Simulation summary

tetragonal Cr1 Si4 W1 [P4/mmm, No. 123]; r2SCAN meta-GGA; interband ε2 (0.5 eV) 2.7; interband ε2 (0.75 eV) 2.0; interband ε2 (1 eV) 5.2; interband ε2 (1.25 eV) 8.6; interband ε2 (1.5 eV) 8.8; interband ε2 (2 eV) 9.5
hexagonal Cu6 Ga4 Sc1 [P6̄m2, No. 187]; r2SCAN meta-GGA; interband ε2 (0.5 eV) 106; interband ε2 (0.75 eV) 53; interband ε2 (1 eV) 30; interband ε2 (1.25 eV) 32; interband ε2 (1.5 eV) 23; interband ε2 (2 eV) 21
orthorhombic Au1 Rh1 Ti1 [Imm2, No. 44]; r2SCAN meta-GGA; interband ε2 (3 eV) 26; interband ε2 (5 eV) 10
hexagonal C2 Nb4 S1 Sb1 [P6̄m2, No. 187]; r2SCAN meta-GGA; interband ε2 (3 eV) 11; interband ε2 (5 eV) 12